Calculated properties

(110)-oriented titanium orthosilicate surface (space group Imm2), 9.7-Å-thick slab; PBEsol; mean distance to the nearest neighbour: 1.653 Å; distance between the film's outermost nuclei: 9.305 Å; shortest distance between two atoms: 1.545 Å
(11-20)-oriented CoNiAs2 surface (space group P-3m1), 7.2-Å-thick slab; LDA; calculated band gap: 0.00 eV
ZrSnSSe3 (space group P3m1), Cl dopant on a S site, site fraction 1/4; PBE+D3(BJ); lattice constant a: 3.744 Å; lattice constant c: 11.99 Å; mean distance from the doped site to its 3 nearest neighbours: 2.698 Å; change in volume per atom: -0.136 %
B20 nickel monosilicide (space group P2_13); PBEsol; lattice constant a: 4.476 Å; density: 6.428 g/cm³; mean distance to the nearest neighbour: 2.347 Å; shortest distance between two atoms: 2.347 Å [measured: NiSi (B31 (MnP type), Pnma): density 5.86 g/cm³]